{"compound": "zirconium mononitride", "space_group": "P63/mmc, #194", "method": "DFT-PBEsol", "remark": "doubtful", "Fermi-surface average of v_F [10⁵ m/s]": 4.754}
{"compound": "α-tin monoselenide", "system": "two-dimensional crystal, 2 monolayers", "method": "optB88-vdW", "electron effective mass m* [mₑ]": 0.19}
{"compound": "TiSn3S8 (titanium tin sulfide)", "space_group": "R-3m, #166", "system": "Nb_Sn, sublattice concentration 1/12", "method": "DFT-PBE", "remark": "doubtful", "substitution energy E_sub [eV]": -1.97}
{"compound": "Ge5Si7", "space_group": "P3m1, #156", "system": "P_Si (site 4 of 7), sublattice concentration 1/21", "method": "PW91", "remark": "doubtful", "net spin magnetisation per cell [μB]": 0.395, "highest spin magnetic moment among all atomic sites [μB]": 0.022}
{"compound": "MnP-type nickel monosilicide(100) surface", "system": "film 10.4 angstroms in thickness", "method": "DFT (LDA)", "vacuum work function [eV]": 5.06, "measured": "NiSi (Pnma): work function = 4.82 eV"}
{"compound": "TaInS2Se2", "space_group": "P21/c, #14", "method": "revPBE", "remark": "doubtful: the average over energy may be far from the value at the Fermi level itself, and can even change the other way", "density of states N(E) averaged over approximately E_F ± 0.4 eV [states/eV per atom]": 0.326}
{"compound": "Ge2SbGaTe5", "space_group": "P3m1, #156", "system": "Si_Sb, sublattice concentration 1/4", "method": "DFT (LDA)", "remark": "doubtful: it includes the strain energy of another functional's geometry", "substitution energy E_sub [eV]": 0.42}
{"compound": "In3P2As", "space_group": "Cm", "method": "DFT-PBE", "unit-cell edge length a [Å]": 7.387, "unit cell dimension b [Å]": 12.80, "unit-cell parameter c [Å]": 4.269}
{"compound": "titanium monosilicide", "space_group": "Cmmm, #65", "system": "neutral Si_Ti, 32-site supercell", "method": "DFT-PBE", "density of states N(E) averaged over approximately E_F ± 0.4 eV [states/eV per atom]": 0.632}
{"compound": "zinc-blende tin carbide", "method": "DFT-PBEsol", "average volume per atom [A^3/atom]": 16.3}
{"compound": "Sn4TeS3Se4", "space_group": "P3m1", "method": "r²SCAN+D3(BJ)", "unit-cell edge length a [Å]": 7.598, "unit-cell parameter c [Å]": 6.253, "ρ_calc [g/cm³]": 5.389, "average nearest-neighbor distance [Å]": 2.659, "mean layer spacing [Å]": 6.253}
{"compound": "zinc germanium arsenide(11-20) surface", "space_group": "R3m, #160", "system": "film 8.0 angstroms in thickness", "method": "PBE+D3(BJ)", "electron affinity χ [eV]": 4.61, "measured": "ZnGeAs2 (chalcopyrite, I-42d): electron affinity = 4.2 eV"}
{"compound": "BiScSb2Se6", "system": "Cd_Sc in a sheet, sublattice concentration 1/4", "method": "DFT (r2SCAN)", "unit-cell edge length a [Å]": 4.040, "unit cell dimension b [Å]": 7.057, "out-of-plane distance between the outermost atoms [Å]": 7.030, "⟨d_NN⟩ (dopant site, 6-fold coordination) [Å]": 3.128, "ΔA_atom/A_atom [%]": -0.014}
{"compound": "Cs2PtC2 (cesium platinum carbide)", "space_group": "P-3m1, #164", "system": "(11-20)-oriented surface, film 11.5 angstroms in thickness", "method": "DFT-PBE", "surface energy per unit area [J/m²]": 0.23}
{"compound": "NaCoF4 (sodium cobalt fluoride)", "space_group": "Cmmm, #65", "system": "(010)-oriented surface, film 10.7 angstroms in thickness", "method": "DFT-PBEsol", "electron affinity χ [eV]": 7.02}
{"compound": "intermetallic TaFePtNi", "space_group": "P4mm, #99", "method": "DFT-PBEsol", "density of states N(E) averaged over approximately E_F ± 0.4 eV [states/eV per atom]": 0.940, "spin polarization P close to the Fermi level [%]": -39.78, "highest spin magnetic moment among all atomic sites [μB]": 2.908}